When an extra B atom in amorphous Ru37Ta37N26 (relaxed from the largest voids, mean over sites) is calculated with DFT (r2SCAN) (remark: a learned potential made the glass), the Bader charge of B (at the easiest hop's saddle) is 0.58 e, the Bader volume of B (at the easiest hop's saddle) is 7.0 Å³, the magnetic moment of B (at the easiest hop's saddle) is 0 μB and the distance from B to its nearest atom (at the easiest hop's saddle) is 1.42 Å.
We ran DFT (r2SCAN) on the B_{i} defect in pentatitanium trisilicide [P63/mcm] (most stable site, B next to 6 Ti) and found that its Bader charge of B is -1.78 e and its Bader volume of B is 14.5 Å³.